Compound  Space group  Functional  Result
HfW2MoN4  Pm  DFT (LDA)  W–neighbour distance averaged over the 6 closest atoms 2.171 Å; Hf–neighbour distance averaged over the 6 closest atoms 2.199 Å
W3MoSe4Te3S  Pm  PBE+D3(BJ)  W–neighbour distance averaged over the 6 closest atoms 2.604 Å
MoW3Se2Te6  Pmm2  rev-vdW-DF2  W–neighbour distance averaged over the 6 closest atoms 2.709 Å
Li4V2MoWO8  P-1  DFT-r2SCAN  W–neighbour distance averaged over the 6 closest atoms 2.080 Å